* bare rutile SnO2(110), surface Sn atom (bonded to 5 O, and to F of the adsorbate; 1.5 Å below the adsorbate-free surface's top heavy atom) beside reacted MoF6 (split into F5Mo (on O and Sn) and F (on Sn)), coverage 0.78 per nm²: r2SCAN ΔSCF on r2SCAN+rVV10 geometries (remark: its lab check passed, but had no case like this; its calibration, in a metal, may not carry over; other products may be lower; less sure, as electrons probably drifted into a level that the hole pulls down) BE(Sn 3d5/2) relative to E_vac of the surface prior to adsorption (single-line experimental calibration) 493.65 eV